Al-doped monoclinic ZrO₂ (P21/c) with Al on 12.5% of cation sites and charge-compensating vacancies on 3.12% of O sites, clamped to the polar phase's (111) plane at +2% biaxial strain, in its own lowest orientation, one quasi-random Zr28Al4O62 cell
functional: HSE06 on r2SCAN+rVV10 geometries
remark: not checked against measurements; the polar phase is strongly distorted
energy relative to the polar orthorhombic Pca2_1 film: 19.9 meV per formula unit

oxygen interstitial (O_i) in the vicinity of the monolayer MoS₂/a-HfO₂ interface, 0.4 Å into the monolayer MoS2 from interface 1, bonded to 3 Hf at charge +1, bonded to 3 Hf at charge -2
functional: TASK
remark: one site in one model; one charge is only metastable; includes a wider rearrangement of the stack; the defect moves or rebonds away from this site; not converged with the cell's size; its depth differs with its charge; the same calculation in HSE06 missed its lab check
(+1/0) charge transition level above the VBM of monolayer MoS₂: -1.16 eV
(0/-1) charge transition level above the VBM of monolayer MoS₂: 2.80 eV

B penetration into TiSi(210) (Si/Ti termination), axes b < c < a, 1.0 B atoms/nm², from its most stable site up to 2.15 Å deep to that 2.15 to 4.3 Å deep
functional: rev-vdW-DF2 + harmonic transition-state theory
remark: not checked against measurements; run without spin, though it may be magnetic; a host atom moved far off its site
log₁₀(k/s⁻¹) at 200 °C: -18.0
log₁₀(k/s⁻¹) at 300 °C: -12.7
log₁₀(k/s⁻¹) at 400 °C: -8.9

Mg-doped InAlP₂ (P-4m2, 6.25% of In sites substituted, 6.8×10²⁰ cm⁻³), ordered alloy, periodic array of neutral dopants, at the undoped r2SCAN lattice, no spin-orbit coupling
functional: TASK on r2SCAN geometries
remark: not checked against measurements
band velocity at the Fermi surface normalized to the undoped band's (corrected for the dopant array's band folding): 0.95
spectral weight of the unfolded band at the Fermi surface: 96 %
Mg-derived fraction of the band at the Fermi level E_F: 0.5 %
Fermi-surface band character from the original atom on the dopant site, before substitution: 1.0 %

aqueous reaction H2O + H16GeO2Si9 (SMILES O[Si]1(O)[SiH]2[SiH2][SiH]3[SiH2][SiH]([SiH2]2)[SiH2][GeH]1[SiH2]3) → H18GeO3Si9 (SMILES O[Si](O)(O)[SiH]1[SiH2][SiH]2[SiH2][GeH2][SiH2][SiH]([SiH2]2)[SiH2]1), undissociated molecules at 1 mol/L in pure water, no explicit solvent
functional: PBE0-D3(BJ)/SMD//B3LYP-D4
remark: checked against only a few measurements
G(products) − G(reactants) at 25 °C: -42.5 kJ mol⁻¹

zinc-blende InP (F-43m), Re on In's site, net spin 1 μB at charge +1 and 0 μB at charge 0
functional: DD-r2SCAN
ΔQ in the one-dimensional configuration coordinate diagram (+1/0): 1.34 amu^½ Å
maximum atomic displacement between charge states +1 and 0: 0.04 Å

gas-phase proton-transfer reaction CrO₂Cl₂ + CH₃OH → CrO₂(CH₃O)Cl + HCl
functional: ωB97M-V//ωB97X-D3(BJ)
Eckart tunnelling correction κ for the highest-energy TS at 100 °C: 1.6
Eckart tunnelling correction κ for the highest-energy TS at 200 °C: 1.3
Eckart tunnelling correction κ for the highest-energy TS at 300 °C: 1.2
Eckart tunnelling correction κ for the highest-energy TS at 400 °C: 1.2

hexagonal Ti (P6₃/mmc, #194), point defect Cr_{Ti}
functional: optB86b-vdW on r2SCAN geometries
remark: not checked against measurements
dissolution energy of Cr, referenced to bulk Cr: 0.87 eV

polar orthorhombic (Pca21) Hf0.25Zr0.75O2 with Gd on 6.25% of the cation sites and compensating vacancies on 1.56% of the O sites, stress-free, one quasi-random Zr23Hf7Gd2O63 cell
functional: r²SCAN
remark: not checked against measurements
Hill average of the bulk modulus, K_H: 201 GPa
arithmetic mean of the Voigt and Reuss shear moduli: 99 GPa

hexagonal VN (P6̄m2, #187), point defect Pt_{N}
functional: r²SCAN
Bader charge on Pt: -0.85 e
Pt site moment, m(Pt): 0 Bohr magnetons
defect relaxation volume: 17.3 Å^3
minimum Pt-V distance: 2.21 Å
minimum Pt-N distance: 2.30 Å

zircon-type HfSiO₄, B_{Si}–Ti_{Hf} complex, charge -1, atom: B with 4 O at 1.48 to 1.52 Å, part of the defect
functional: r2SCAN ΔSCF
remark: such values missed their lab check, which had only other elements
B 1s core-level binding energy shift relative to substitutional B on the Si site in charge state -1: 0.11 eV
initial-state contribution to the B 1s core-level shift relative to substitutional B on the Si site in charge state -1: 0.13 eV
core-hole screening contribution to the B 1s binding-energy shift with respect to substitutional B_Si with charge -1: -0.02 eV

cubic GaSb (F4̄3m, #216), primary knock-on gallium atom, bonded to 4 Sb, 144-atom cell at 0 K, kicked along [0.27 -0.77 1], 48° from pointing at a bonded neighbour, on a line that passes 1.1 Å from the Ga atom 4.2 Å ahead, one trajectory after a recoil of 7.57 eV
functional: r2SCAN molecular dynamics
primary knock-on atom (PKA) kinetic energy E_k at a simulation time of 5.19 fs: 7.37 eV
primary knock-on atom (PKA) kinetic energy E_k at a simulation time of 7.68 fs: 7.16 eV
primary knock-on atom (PKA) kinetic energy E_k at a simulation time of 12.78 fs: 6.56 eV
primary knock-on atom (PKA) kinetic energy E_k at a simulation time of 18.13 fs: 5.83 eV
primary knock-on atom (PKA) kinetic energy E_k at a simulation time of 26.81 fs: 4.88 eV
primary knock-on atom (PKA) kinetic energy E_k at a simulation time of 39.38 fs: 4.32 eV